Calculated properties

1. CsSeTl [P63mc, No. 186]: DFT-r2SCAN formation energy -0.9 eV/atom
2. As2BaPb2Sb2 [R-3m, No. 166]: DFT-r2SCAN formation energy -0.5 eV/atom
3. Cl3In2Tl [Cmcm, No. 63]: r2SCAN+rVV10 formation energy -1.1 eV/atom
4. CaHInSn [P3m1, No. 156]: r2SCAN+rVV10 formation energy -0.4 eV/atom